{"compound": "MgBH5", "space_group": "C2/c", "method": "HSE06+BSE", "Eb^exc of the direct-exciton ground state [eV]": 1.207, "lowest bright exciton energy [eV]": 5.102, "RI at 589 nm (incl. excitons)": 1.871}
{"compound": "Mg2PdO3", "space_group": "Immm", "method": "r2SCAN meta-GGA", "unit cell dimension a [Å]": 3.035, "cell parameter along the b axis [Å]": 4.297, "lattice parameter c [Å]": 9.250, "theoretical density [g cm⁻³]": 5.589, "⟨dNN⟩ [Å]": 2.087, "smallest first-neighbour distance of oxygen [Å]": 2.056}
{"compound": "MgCdS2", "space_group": "P3m1", "system": "+2% biaxial strain in the (10-10) plane, other dimensions held", "method": "GLLB-SC", "harmonic mean of the directional hole effective masses [m_0]": 0.641}
{"compound": "Ag2CoAl3", "space_group": "P3m1", "method": "MACE-MPA-0 (machine-learned potential)", "compression modulus [GPa]": 95}